DFT results

When Ca2YbCu2O4Cl2 (I4/mmm) is calculated with r²SCAN+U, the density of states at the Fermi level with spin-orbit coupling is 0.53 per eV per atom. We ran r²SCAN+rVV10 on Y5SbSe5 (C2/m) and found that its density of states at the Fermi level with spin-orbit coupling is 0.30 per eV per atom. When BaCaMg2Sn2 (P-3m1) is calculated with r2SCAN, the density of states at the Fermi level with spin-orbit coupling is 0.14 per eV per atom. We ran r2SCAN on Y5Pd2Au (I4/mcm) and found that its density of states at the Fermi level with spin-orbit coupling is 0.84 per eV per atom. We ran r2SCAN on CaPt4Ge12 (Im-3) and found that its density of states at the Fermi level with spin-orbit coupling is 0.47 per eV per atom. When BaPd2SnSb (P4/nmm) is calculated with r2SCAN, the density of states at the Fermi level with spin-orbit coupling is 0.52 per eV per atom. When Li4PaHf3S8 (R-3m) is calculated with r2SCAN, the density of states at the Fermi level with spin-orbit coupling is 0.30 per eV per atom. When V5Au (Cmmm) is calculated with r2SCAN, the density of states at the Fermi level with spin-orbit coupling is 0.79 per eV per atom. We ran r2SCAN on HfNb (Imma) and found that its density of states at the Fermi level with spin-orbit coupling is 1.35 per eV per atom and its SOC-corrected cohesive energy is 6.14 eV atom⁻¹. When Ca2Ag2Sn (C2/c) is calculated with r2SCAN, the density of states at the Fermi level with spin-orbit coupling is 0.24 per eV per atom. We ran r2SCAN on IrWO6 (P2_1/c) and found that its density of states at the Fermi level with spin-orbit coupling is 0.20 per eV per atom and its SOC-corrected cohesive energy is 5.29 eV atom⁻¹. We ran r2SCAN on LiSr2Pt2Al (Ibam) and found that its density of states at the Fermi level with spin-orbit coupling is 0.24 per eV per atom.